DFT results

| Compound | Theory | Remark | Activation barrier from the adsorbed reactant [eV] |
|---|---|---|---|
| the reaction CH3CNC* → CH2CNC* + H* on Ru(10-15) | optB88-vdW//rev-vdW-DF2 | the same calculation in rev-vdW-DF2 missed its lab check | 0.59 |
| the reaction B2* → 2 B* on Mo(110) | optB88-vdW//rev-vdW-DF2 | the same calculation in rev-vdW-DF2 missed its lab check; the saddle has no imaginary mode on a rigid slab | 0.56 |
| NBN(ads) → BN(ads) + N(ads) on the Ir(111) surface | optB88-vdW//rev-vdW-DF2 | the same calculation in rev-vdW-DF2 missed its lab check | 0.98 |
| loss of one H atom from adsorbed CH$_3$CH to the surface, forming CH$_3$C* and H*, on Si-terminated MoSi$_2$(112) in the tetragonal phase | optB88-vdW//rev-vdW-DF2 | the same calculation in rev-vdW-DF2 missed its lab check | 0.79 |
| the reaction CCHCHCHCCHC* → CHCCHCHCHC* + C* on Rh(211) | r2SCAN+rVV10//rev-vdW-DF2 | the same calculation in rev-vdW-DF2 missed its lab check; the slab's lower magnetic state isn't used | 1.32 |